Relaxed structures from a DFT study of W on Hf's site next to interstitial H in HfZrO4 (Pc)

They can include metastable forms and reference structures, such as a clean host or a free molecule. Learned potentials proposed many of the starting structures, and made any amorphous part.

A periodic cell (HHf23O96WZr24, net moment 1 μB), relaxed in HSE06:
145
Lattice="-5.2731 -10.1022 5.0861 -5.25 5.0511 -10.1482 5.2808 -5.0511 -10.1641" pbc="T T T"
Zr -0.146 -1.211 -17.747
O -1.333 -4.852 -16.459
O -1.398 0.184 -16.491
O -0.693 -2.181 -15.933
Hf 0.213 -3.886 -15.23
Hf -2.437 -1.173 -15.214
W -2.227 -6.123 -15.053
O -3.809 -5.24 -13.957
O -3.824 -0.159 -13.967
O -1.181 0.206 -13.962
O -1.23 -4.658 -13.865
O -4.568 -7.956 -13.383
O -1.934 -7.207 -13.402
O -4.547 -2.858 -13.432
O 0.741 -2.84 -13.427
O -1.947 -2.103 -13.375
Zr -2.794 -8.936 -12.654
Zr -5.387 -6.233 -12.694
Zr -0.169 -6.203 -12.733
Zr 2.488 -3.861 -12.687
Zr -2.795 -3.842 -12.676
Zr -0.149 -1.179 -12.689
Zr -2.778 1.186 -12.691
O -4.034 -10.288 -11.412
O -1.409 -9.935 -11.415
O -4.036 -5.226 -11.41
O 1.227 -5.23 -11.431
O -1.406 -4.865 -11.389
O 3.847 -4.874 -11.406
O -4.035 -0.174 -11.416
O -1.401 0.205 -11.406
O -3.344 -7.91 -10.869
O -0.714 -7.256 -10.899
O -5.972 -7.245 -10.87
O 1.941 -2.859 -10.878
O -3.349 -2.846 -10.854
O -5.975 -2.195 -10.89
O -0.701 -2.187 -10.874
O -3.361 2.211 -10.89
Hf 0.186 -8.918 -10.16
Hf 2.803 -6.246 -10.152
Hf 0.185 -3.883 -10.16
Hf -2.442 -11.288 -10.136
Hf -5.081 -8.926 -10.146
Hf -2.433 -6.23 -10.148
Hf -5.07 -3.868 -10.149
Hf -2.438 -1.17 -10.149
Hf -5.086 1.166 -10.137
O -3.817 -10.27 -8.885
O -1.185 -9.919 -8.89
O -3.823 -5.235 -8.886
O 1.443 -5.23 -8.893
O -6.462 -4.876 -8.889
O -1.183 -4.877 -8.875
O 4.064 -4.892 -8.882
O -3.818 -0.175 -8.89
O -6.459 0.163 -8.862
O -1.183 0.177 -8.879
O 0.725 -7.92 -8.366
O 0.714 -2.87 -8.353
O -7.18 -2.209 -8.381
O -1.902 -12.286 -8.343
O -4.555 -7.918 -8.337
O -7.192 -7.224 -8.339
O -1.916 -7.238 -8.347
O 3.344 -7.247 -8.344
O -4.548 -2.88 -8.341
O -1.92 -2.181 -8.346
O -4.552 2.174 -8.338
Zr -8.026 -3.908 -7.713
Zr -0.126 -11.268 -7.616
Zr -2.777 -8.922 -7.606
Zr 2.48 -8.947 -7.593
Zr -5.412 -6.248 -7.604
Zr -0.143 -6.249 -7.605
Zr -2.773 -3.874 -7.616
Zr 2.476 -3.87 -7.615
Zr -5.428 -1.213 -7.586
Zr -0.145 -1.191 -7.613
Zr -2.781 1.171 -7.607
O 1.221 -10.246 -6.378
O -4.041 -10.283 -6.334
O -1.409 -9.939 -6.343
O -9.318 -5.155 -6.334
O -4.042 -5.241 -6.341
O 1.218 -5.23 -6.343
O -6.717 -4.864 -6.335
O -1.409 -4.876 -6.334
O -4.019 -0.205 -6.341
O -1.402 0.188 -6.33
O -0.653 -12.3 -5.793
O -3.351 -7.911 -5.799
O 1.924 -7.894 -5.807
O -0.718 -7.261 -5.808
O -5.98 -7.234 -5.788
O -3.328 -2.867 -5.8
O 1.909 -2.859 -5.817
O -5.992 -2.263 -5.847
O -0.715 -2.19 -5.805
O -3.35 2.192 -5.806
O -8.494 -2.841 -5.655
H -7.768 -3.42 -5.384
Hf -2.443 -11.28 -5.069
Hf -5.08 -8.927 -5.066
Hf 0.206 -8.948 -5.084
Hf -7.725 -6.247 -5.059
Hf -2.444 -6.239 -5.073
Hf -5.046 -3.879 -5.068
Hf 0.172 -3.875 -5.075
Hf -2.448 -1.178 -5.07
Hf 0.117 -14.002 -5.031
O -3.818 -10.279 -3.812
O -1.189 -9.925 -3.814
O -9.1 -5.234 -3.801
O -3.832 -5.239 -3.808
O -1.202 -4.87 -3.807
O -6.477 -4.843 -3.809
O -3.838 -0.161 -3.816
O -1.192 0.179 -3.797
O -1.919 -12.295 -3.278
O -4.563 -7.921 -3.259
O -7.195 -7.232 -3.266
O -1.932 -7.229 -3.266
O -4.548 -2.86 -3.287
O 0.699 -2.859 -3.274
O -1.926 -2.173 -3.26
Zr -2.784 -8.918 -2.53
Zr -5.427 -6.232 -2.533
Zr -0.156 -6.231 -2.537
Zr -2.798 -3.862 -2.535
Zr -0.159 -1.184 -2.516
O -4.05 -10.283 -1.267
O -1.415 -9.925 -1.269
O -4.055 -5.233 -1.268
O -1.415 -4.86 -1.256
O -3.357 -7.918 -0.71
O -5.985 -7.246 -0.717
O -3.354 -2.867 -0.728
O -0.719 -2.186 -0.712
Hf -2.453 -11.298 -0.02
Hf -5.101 -8.928 0.005
Hf -2.459 -6.226 -0.006
O -3.839 -10.3 1.246
O -3.835 -5.24 1.259
O -4.543 -7.932 1.842

A periodic cell (HHf23O96WZr24, charge +1, net moment 2 μB), relaxed in HSE06:
145
Lattice="-5.2731 -10.1022 5.0861 -5.25 5.0511 -10.1482 5.2808 -5.0511 -10.1641" pbc="T T T"
Zr -0.136 -1.18 -17.778
O -1.402 -4.883 -16.487
O -1.382 0.177 -16.501
O -0.696 -2.2 -15.967
W -5.017 -8.945 -15.19
Hf -2.445 -6.242 -15.212
Hf 0.195 -3.876 -15.228
Hf -2.426 -1.174 -15.224
O -1.167 -4.884 -13.959
O -3.81 -0.178 -13.958
O -1.176 0.18 -13.965
O -3.798 -5.222 -13.941
O -4.534 -7.919 -13.511
O -1.903 -7.244 -13.421
O -4.533 -2.86 -13.402
O 0.729 -2.866 -13.428
O -1.903 -2.185 -13.425
Zr -2.759 -8.932 -12.688
Zr -5.396 -6.241 -12.675
Zr -0.133 -6.237 -12.684
Zr -2.759 -3.864 -12.67
Zr 2.479 -3.855 -12.683
Zr -0.137 -1.182 -12.682
Zr -2.765 1.178 -12.685
O -4.022 -10.292 -11.423
O -1.394 -9.93 -11.406
O -4.03 -5.235 -11.403
O 1.255 -5.236 -11.422
O -1.391 -4.876 -11.41
O 3.921 -4.822 -11.423
O -4.031 -0.182 -11.408
O -1.398 0.178 -11.414
O -3.349 -7.902 -10.913
O -5.966 -7.254 -10.877
O -0.707 -7.248 -10.877
O -3.341 -2.86 -10.867
O 1.918 -2.862 -10.879
O -5.983 -2.194 -10.865
O -0.709 -2.2 -10.876
O -3.348 2.195 -10.88
Hf -5.07 -8.941 -10.156
Hf 0.197 -8.915 -10.151
Hf 2.845 -6.203 -10.163
Hf 0.188 -3.885 -10.151
Hf -2.439 -11.293 -10.14
Hf -2.444 -6.232 -10.146
Hf -5.071 -3.875 -10.139
Hf -2.444 -1.178 -10.148
Hf -5.078 1.17 -10.14
O -3.823 -10.285 -8.887
O -1.215 -9.882 -8.874
O -3.811 -5.23 -8.873
O 1.449 -5.238 -8.891
O -6.426 -4.888 -8.858
O -1.184 -4.875 -8.882
O 4.08 -4.838 -8.909
O -3.829 -0.181 -8.882
O -6.471 0.169 -8.873
O -1.19 0.171 -8.884
O -4.544 -7.924 -8.359
O 3.348 -7.222 -8.36
O 0.719 -2.879 -8.355
O -1.897 -12.268 -8.317
O 0.714 -7.939 -8.336
O -7.178 -7.231 -8.325
O -1.922 -7.227 -8.34
O -4.564 -2.871 -8.331
O -7.236 -2.198 -8.337
O -1.923 -2.186 -8.343
O -4.552 2.178 -8.342
Zr -0.192 -11.143 -7.55
Zr -2.802 -8.906 -7.605
Zr 2.49 -8.909 -7.605
Zr -5.39 -6.253 -7.591
Zr -0.145 -6.237 -7.608
Zr -7.962 -3.906 -7.556
Zr -2.779 -3.871 -7.602
Zr 2.49 -3.871 -7.614
Zr -5.424 -1.189 -7.594
Zr -0.149 -1.209 -7.63
Zr -2.794 1.179 -7.607
O -4.037 -10.283 -6.335
O 1.222 -10.255 -6.312
O -1.407 -9.919 -6.318
O -9.296 -5.212 -6.307
O -4.035 -5.23 -6.322
O 1.231 -5.233 -6.343
O -6.656 -4.896 -6.31
O -1.403 -4.868 -6.335
O -4.045 -0.19 -6.334
O -1.398 0.178 -6.34
O -0.7 -12.318 -5.784
O -3.354 -7.899 -5.799
O 1.925 -7.898 -5.803
O -5.978 -7.26 -5.783
O -0.713 -7.241 -5.793
O -8.624 -2.868 -5.794
O -3.346 -2.854 -5.785
O 1.926 -2.863 -5.798
O -6 -2.222 -5.809
O -0.71 -2.192 -5.802
O -3.339 2.183 -5.791
Hf -5.075 -8.94 -5.056
Hf -2.446 -6.224 -5.064
Hf 0.189 -3.877 -5.077
Hf -2.447 -1.185 -5.061
Hf -2.433 -11.314 -5.049
Hf 0.196 -8.894 -5.034
Hf -7.708 -6.255 -5.045
Hf -5.071 -3.876 -5.05
O -3.818 -10.282 -3.808
O -1.181 -9.925 -3.79
O -9.121 -5.233 -3.809
O -3.823 -5.231 -3.789
O -6.46 -4.88 -3.789
O -1.193 -4.866 -3.801
O -3.813 -0.173 -3.803
O -1.156 0.203 -3.799
O -1.923 -7.237 -3.263
O -4.549 -2.867 -3.26
O 0.717 -2.863 -3.278
O -1.919 -2.164 -3.255
O -1.929 -12.27 -3.239
O -4.559 -7.935 -3.238
O -7.197 -7.233 -3.246
Zr -2.771 -8.927 -2.53
Zr -5.411 -6.241 -2.512
Zr -0.154 -6.226 -2.525
Zr -2.781 -3.86 -2.518
Zr -0.138 -1.202 -2.516
O -4.036 -10.314 -1.277
O -1.408 -4.864 -1.254
O -1.41 -9.922 -1.244
O -4.037 -5.232 -1.243
O -3.373 -7.922 -0.688
O -5.98 -7.257 -0.703
O -3.35 -2.852 -0.707
O -0.72 -2.19 -0.728
Hf -5.1 -8.985 -0.087
Hf -2.445 -11.291 0.018
Hf -2.46 -6.229 0.005
O -3.814 -10.241 1.275
O -3.87 -5.272 1.302
O -4.654 -7.964 1.898
H -5.31 -8.511 2.354

A periodic cell (HHf23O96WZr24, net moment 1 μB), relaxed in HSE06:
145
Lattice="-5.2731 -10.1022 5.0861 -5.25 5.0511 -10.1482 5.2808 -5.0511 -10.1641" pbc="T T T"
Zr -0.144 -1.165 -17.779
O -1.398 -4.863 -16.497
O -1.38 0.186 -16.522
O -0.701 -2.192 -15.949
Hf -2.43 -6.178 -15.235
Hf 0.205 -3.857 -15.231
Hf -2.423 -1.16 -15.225
W -4.766 -8.799 -15.058
O -1.191 -4.85 -13.968
O -3.807 -0.174 -13.957
O -1.161 0.184 -13.976
O -3.834 -5.259 -13.946
O -1.933 -7.206 -13.421
O -4.54 -2.869 -13.415
O 0.721 -2.852 -13.442
O -1.918 -2.169 -13.412
O -4.607 -8.003 -13.261
Zr -2.748 -8.942 -12.671
Zr -0.155 -6.236 -12.687
Zr -2.774 -3.858 -12.677
Zr 2.488 -3.884 -12.704
Zr -0.135 -1.178 -12.69
Zr -2.783 1.197 -12.688
Zr -5.427 -6.196 -12.633
O 3.741 -5 -11.552
O -4.011 -10.298 -11.375
O -1.39 -9.932 -11.389
O -4.043 -5.218 -11.393
O 1.172 -5.219 -11.416
O -1.424 -4.872 -11.409
O -4.031 -0.162 -11.407
O -1.403 0.198 -11.423
O -3.325 -7.905 -10.873
O -0.709 -7.261 -10.888
O 1.936 -2.865 -10.884
O -3.342 -2.845 -10.878
O -5.966 -2.191 -10.889
O -0.705 -2.189 -10.891
O -3.352 2.239 -10.891
O -5.962 -7.233 -10.829
Hf 2.826 -6.203 -10.179
Hf 0.182 -3.87 -10.152
Hf -2.438 -1.168 -10.157
Hf -2.412 -11.292 -10.103
Hf -5.041 -8.922 -10.137
Hf 0.193 -8.93 -10.134
Hf -2.436 -6.238 -10.136
Hf -5.072 -3.857 -10.13
Hf -5.076 1.185 -10.132
O 4.159 -4.787 -8.995
O -3.781 -10.271 -8.857
O -3.805 -5.224 -8.869
O 1.473 -5.212 -8.893
O -6.442 -4.879 -8.88
O -1.17 -4.886 -8.88
O -3.812 -0.187 -8.881
O -6.45 0.186 -8.879
O -1.184 0.173 -8.898
O -1.122 -9.965 -8.844
O 0.741 -7.898 -8.367
O -1.898 -7.261 -8.353
O 3.358 -7.183 -8.353
O 0.728 -2.861 -8.364
O -7.145 -2.2 -8.399
O -1.911 -2.197 -8.368
O -1.864 -12.299 -8.281
O -4.526 -7.922 -8.326
O -7.178 -7.231 -8.324
O -4.545 -2.863 -8.335
O -4.564 2.149 -8.308
Zr -8.046 -3.851 -7.658
Zr -0.032 -11.362 -7.552
Zr -2.736 -8.947 -7.573
Zr 2.489 -8.876 -7.61
Zr -5.406 -6.245 -7.604
Zr -0.136 -6.231 -7.609
Zr -2.776 -3.864 -7.598
Zr 2.507 -3.861 -7.627
Zr -5.413 -1.176 -7.61
Zr -0.152 -1.194 -7.624
Zr -2.787 1.189 -7.603
O -1.414 0.16 -6.365
O -4.046 -10.289 -6.324
O 1.209 -10.171 -6.332
O -1.401 -10.046 -6.302
O -4.053 -5.236 -6.324
O 1.223 -5.222 -6.343
O -1.416 -4.882 -6.335
O -6.707 -4.845 -6.326
O -4.051 -0.186 -6.333
O -9.332 -5.082 -6.243
O -8.797 -2.55 -6.15
O -3.336 -7.923 -5.791
O 1.915 -7.87 -5.798
O -0.737 -7.274 -5.836
O -5.98 -7.229 -5.787
O -3.372 -2.854 -5.804
O 1.927 -2.868 -5.795
O -6.039 -2.211 -5.799
O -0.728 -2.213 -5.834
O -3.323 2.18 -5.767
O -0.648 -12.484 -5.626
Hf -5.086 -8.926 -5.075
Hf 0.168 -8.905 -5.053
Hf -2.457 -6.226 -5.067
Hf -5.091 -3.872 -5.065
Hf 0.183 -3.865 -5.068
Hf -2.451 -1.178 -5.077
Hf -2.471 -11.318 -5.025
Hf -7.707 -6.222 -5.048
H -8.377 -3.645 -4.57
O -1.186 0.165 -3.857
O -3.83 -10.283 -3.811
O -1.2 -9.914 -3.789
O -3.826 -5.227 -3.796
O -6.455 -4.888 -3.78
O -1.19 -4.885 -3.813
O -3.836 -0.191 -3.808
O -9.16 -5.356 -3.718
O -4.555 -7.925 -3.274
O -7.186 -7.243 -3.273
O -1.914 -7.238 -3.283
O -4.569 -2.867 -3.272
O 0.7 -2.863 -3.27
O -1.909 -2.202 -3.301
O -1.949 -12.234 -3.193
Zr -2.783 -8.915 -2.539
Zr -5.41 -6.251 -2.512
Zr -0.15 -6.226 -2.53
Zr -2.788 -3.856 -2.525
Zr -0.183 -1.163 -2.505
O -4.039 -10.306 -1.26
O -1.413 -9.92 -1.252
O -1.417 -4.871 -1.264
O -4.05 -5.234 -1.239
O -3.348 -7.908 -0.763
O -5.998 -7.272 -0.748
O -3.352 -2.849 -0.734
O -0.715 -2.206 -0.723
Hf -2.457 -11.295 0.015
Hf -5.097 -8.949 -0.034
Hf -2.458 -6.229 -0.005
O -3.834 -10.303 1.304
O -3.802 -5.237 1.306
O -4.553 -7.919 1.674

A periodic cell (HHf23O96WZr24, charge -1, net moment 2 μB), relaxed in HSE06:
145
Lattice="-5.2731 -10.1022 5.0861 -5.25 5.0511 -10.1482 5.2808 -5.0511 -10.1641" pbc="T T T"
Zr -0.133 -1.139 -17.827
O -1.38 -4.851 -16.491
O -1.38 0.195 -16.544
O -0.693 -2.171 -15.959
W -4.858 -8.903 -15.241
Hf -2.418 -6.191 -15.226
Hf 0.196 -3.853 -15.24
Hf -2.43 -1.16 -15.245
O -3.81 -5.222 -13.959
O -1.184 -4.858 -13.962
O -3.804 -0.161 -13.956
O -1.176 0.19 -13.993
O -4.557 -7.923 -13.397
O -1.928 -7.239 -13.449
O -4.552 -2.863 -13.423
O 0.707 -2.858 -13.438
O -1.923 -2.167 -13.435
Zr -2.764 -8.916 -12.673
Zr -5.409 -6.237 -12.677
Zr -0.16 -6.239 -12.688
Zr -2.783 -3.851 -12.683
Zr 2.448 -3.89 -12.689
Zr -0.145 -1.168 -12.712
Zr -2.788 1.21 -12.679
O 3.485 -5.252 -11.635
O -4.026 -10.293 -11.417
O -1.406 -9.925 -11.397
O -4.061 -5.225 -11.407
O 1.056 -5.194 -11.4
O -1.476 -4.877 -11.409
O -4.035 -0.189 -11.412
O -1.389 0.184 -11.44
O -3.35 -7.904 -10.887
O -0.737 -7.27 -10.894
O 1.956 -2.884 -10.862
O -3.35 -2.844 -10.882
O -5.976 -2.195 -10.876
O -0.713 -2.188 -10.914
O -5.972 -7.235 -10.847
O -3.29 2.138 -10.826
Hf -5.067 -8.924 -10.157
Hf -2.443 -1.162 -10.166
Hf -2.426 -11.293 -10.127
Hf 0.182 -8.939 -10.146
Hf 2.749 -6.276 -10.116
Hf -2.455 -6.233 -10.144
Hf -5.084 -3.867 -10.145
Hf 0.148 -3.851 -10.141
Hf -5.066 1.172 -10.13
O 4.099 -4.853 -9.025
O -3.805 -10.276 -8.888
O -1.156 -9.954 -8.858
O -3.817 -5.226 -8.878
O 1.431 -5.216 -8.876
O -6.449 -4.872 -8.876
O -1.192 -4.881 -8.881
O -3.806 -0.189 -8.872
O -6.438 0.176 -8.867
O -1.186 0.182 -8.907
O 0.739 -7.88 -8.381
O 0.718 -2.857 -8.352
O -7.141 -2.199 -8.35
O -1.902 -2.193 -8.385
O -1.89 -12.299 -8.292
O -4.54 -7.921 -8.349
O -7.18 -7.216 -8.319
O -1.908 -7.246 -8.35
O 3.36 -7.217 -8.313
O -4.538 -2.869 -8.343
O -4.545 2.187 -8.322
Zr -0.121 -11.335 -7.56
Zr -2.763 -8.928 -7.6
Zr 2.494 -8.908 -7.606
Zr -5.395 -6.229 -7.608
Zr -0.142 -6.224 -7.601
Zr -8.04 -3.866 -7.607
Zr -2.771 -3.858 -7.606
Zr 2.495 -3.857 -7.64
Zr -5.394 -1.185 -7.599
Zr -0.145 -1.175 -7.623
Zr -2.78 1.188 -7.604
O -1.403 0.176 -6.363
O -4.034 -10.297 -6.346
O 1.245 -10.257 -6.343
O -1.402 -9.924 -6.322
O -4.021 -5.236 -6.332
O 1.228 -5.217 -6.334
O -1.403 -4.864 -6.333
O -6.627 -4.847 -6.33
O -4.037 -0.165 -6.335
O -9.176 -5.362 -6.244
O -8.556 -2.811 -5.872
O -3.337 -7.914 -5.807
O 1.912 -7.893 -5.803
O -0.713 -7.25 -5.815
O -5.955 -7.246 -5.803
O 1.928 -2.859 -5.791
O -3.349 -2.842 -5.822
O -5.961 -2.168 -5.782
O -0.712 -2.197 -5.846
O -3.33 2.184 -5.769
O -0.624 -12.213 -5.634
Hf -2.422 -11.306 -5.053
Hf -5.068 -8.939 -5.083
Hf 0.178 -8.927 -5.07
Hf -7.664 -6.248 -5.057
Hf -2.442 -6.227 -5.074
Hf -5.073 -3.865 -5.071
Hf -2.431 -1.172 -5.066
Hf 0.187 -3.843 -5.048
O -3.827 -10.279 -3.815
O -1.191 -9.908 -3.792
O -9.088 -5.213 -3.79
O -3.812 -5.222 -3.806
O -6.443 -4.878 -3.792
O -1.179 -4.893 -3.809
O -3.839 -0.197 -3.805
O -1.182 0.201 -3.842
O -1.884 -2.245 -3.352
O -4.559 -7.919 -3.288
O -1.922 -7.239 -3.286
O -4.559 -2.867 -3.268
O -1.955 -12.243 -3.208
O -7.189 -7.226 -3.235
O 0.707 -2.832 -3.245
Zr -2.778 -8.921 -2.544
Zr -5.407 -6.245 -2.518
Zr -0.157 -6.235 -2.528
Zr -2.775 -3.861 -2.541
Zr -0.189 -1.114 -2.446
O -4.042 -10.292 -1.254
O -1.433 -4.884 -1.255
O -1.426 -9.917 -1.248
O -4.062 -5.245 -1.246
O -3.345 -7.897 -0.787
O -3.381 -2.872 -0.755
O -5.997 -7.255 -0.733
O -0.705 -2.228 -0.678
Hf -2.462 -11.277 0.017
Hf -5.075 -8.919 -0.006
Hf -2.474 -6.24 0.021
O -3.842 -10.245 1.298
O -3.806 -5.184 1.281
O -4.465 -7.794 1.647
H -5.368 -8.929 3.422

A periodic cell (HHf23O96WZr24, charge -1, net moment 2 μB), relaxed in HSE06:
145
Lattice="-5.2731 -10.1022 5.0861 -5.25 5.0511 -10.1482 5.2808 -5.0511 -10.1641" pbc="T T T"
Zr -0.125 -1.128 -17.804
O -1.396 -4.853 -16.482
O -1.379 0.183 -16.52
O -0.689 -2.185 -15.964
Hf -2.438 -6.18 -15.212
Hf 0.21 -3.858 -15.218
Hf -2.421 -1.17 -15.237
W -4.869 -8.62 -14.91
H -4.958 -6.921 -14.571
O -3.801 -0.178 -13.953
O -1.171 0.187 -13.986
O -3.763 -5.16 -13.92
O -1.152 -4.875 -13.947
O -1.986 -7.226 -13.412
O -4.545 -2.855 -13.408
O 0.718 -2.853 -13.429
O -1.911 -2.174 -13.438
O -4.656 -8.184 -12.923
Zr -5.395 -6.265 -12.67
Zr -0.136 -6.23 -12.673
Zr -2.755 -3.839 -12.651
Zr 2.521 -3.848 -12.652
Zr -0.135 -1.172 -12.706
Zr -2.785 1.199 -12.691
Zr -2.701 -8.93 -12.596
O 3.651 -5.109 -11.571
O -3.987 -10.355 -11.387
O -1.356 -9.948 -11.392
O -4.026 -5.26 -11.388
O 1.134 -5.218 -11.393
O -1.428 -4.875 -11.393
O -4.028 -0.171 -11.4
O -1.401 0.195 -11.425
O -0.721 -7.272 -10.892
O 1.882 -2.86 -10.864
O -3.353 -2.85 -10.865
O -5.967 -2.204 -10.861
O -0.734 -2.196 -10.905
O -3.354 2.237 -10.897
O -5.961 -7.221 -10.79
O -3.271 -7.969 -10.745
Hf -2.438 -11.3 -10.152
Hf -5.051 -8.93 -10.17
Hf 2.798 -6.236 -10.152
Hf -2.442 -1.163 -10.151
Hf 0.204 -8.94 -10.142
Hf -2.44 -6.234 -10.117
Hf -5.077 -3.891 -10.136
Hf 0.154 -3.868 -10.143
Hf -5.074 1.179 -10.129
O 4.107 -4.817 -8.971
O -3.813 -10.285 -8.875
O -1.174 -9.933 -8.871
O -3.817 -5.228 -8.861
O 1.443 -5.228 -8.877
O -6.452 -4.871 -8.873
O -1.189 -4.887 -8.867
O -3.806 -0.168 -8.867
O -6.437 0.181 -8.862
O -1.18 0.176 -8.899
O -1.918 -12.297 -8.412
O 0.731 -7.903 -8.361
O -1.914 -2.194 -8.369
O -4.533 2.221 -8.354
O -4.556 -7.937 -8.312
O -7.192 -7.221 -8.311
O -1.908 -7.235 -8.31
O 3.363 -7.208 -8.328
O -4.549 -2.868 -8.334
O 0.71 -2.876 -8.341
O -7.174 -2.186 -8.328
Zr -0.151 -11.342 -7.613
Zr -2.771 -8.936 -7.606
Zr 2.493 -8.901 -7.607
Zr -5.417 -6.249 -7.595
Zr -0.14 -6.236 -7.593
Zr -8.084 -3.868 -7.591
Zr -2.782 -3.861 -7.588
Zr 2.488 -3.875 -7.628
Zr -5.413 -1.19 -7.586
Zr -0.147 -1.191 -7.619
Zr -2.776 1.196 -7.599
O -1.405 0.165 -6.358
O -4.036 -10.299 -6.336
O 1.205 -10.284 -6.322
O -1.405 -9.996 -6.324
O -4.052 -5.232 -6.322
O 1.228 -5.228 -6.33
O -9.413 -5.097 -6.267
O -6.704 -4.865 -6.322
O -1.413 -4.879 -6.324
O -4.047 -0.18 -6.324
O -0.821 -12.572 -6.055
O -3.337 -7.922 -5.797
O 1.917 -7.9 -5.807
O -0.714 -7.266 -5.803
O -5.98 -7.234 -5.778
O 1.932 -2.867 -5.792
O -8.603 -2.773 -5.846
O -3.354 -2.848 -5.803
O -5.984 -2.182 -5.771
O -0.715 -2.207 -5.833
O -3.332 2.167 -5.795
Hf -2.434 -11.323 -5.067
Hf -5.079 -8.929 -5.083
Hf 0.188 -8.926 -5.054
Hf -7.736 -6.201 -5.057
Hf -2.446 -6.237 -5.065
Hf -5.086 -3.866 -5.06
Hf 0.185 -3.857 -5.053
Hf -2.439 -1.169 -5.054
O -3.82 -10.3 -3.826
O -1.19 -9.932 -3.817
O -9.061 -5.155 -3.782
O -3.81 -5.225 -3.8
O -6.435 -4.876 -3.788
O -1.18 -4.899 -3.802
O -3.798 -0.17 -3.781
O -1.158 0.173 -3.836
O -4.55 -7.936 -3.282
O -7.198 -7.219 -3.269
O -1.92 -7.248 -3.274
O -4.574 -2.867 -3.263
O 0.699 -2.866 -3.263
O -1.911 -2.232 -3.321
O -1.952 -12.265 -3.233
Zr -2.771 -8.94 -2.549
Zr -5.397 -6.255 -2.533
Zr -0.152 -6.237 -2.519
Zr -2.773 -3.865 -2.526
Zr -0.166 -1.146 -2.466
O -4.035 -10.301 -1.264
O -1.397 -9.939 -1.275
O -4.044 -5.253 -1.247
O -1.423 -4.887 -1.249
O -3.334 -7.92 -0.759
O -5.989 -7.28 -0.763
O -3.37 -2.86 -0.741
O -0.736 -2.239 -0.704
Hf -2.451 -11.285 0.018
Hf -5.08 -8.942 -0.013
Hf -2.46 -6.25 0.02
O -3.828 -10.292 1.295
O -3.809 -5.208 1.281
O -4.521 -7.886 1.709
